Computed values

| Formula | System | Functional | Remark | Ionization potential [eV] |
|---|---|---|---|---|
| InGaSeTe | sheet, two layers, turned 180°, Se over Te | rev-vdW-DF2 | doubtful: the differences between the cells may be largely numerical noise or rounding | 4.8 |